First-principles data

With r²SCAN, we obtain for WS2:Nb ([Nb] = 10^20.6 cm⁻³, growth temperature 850 °C, anion share 0.85) (remark: an upper limit) a log10 of the compensating charge per cm³ of 12.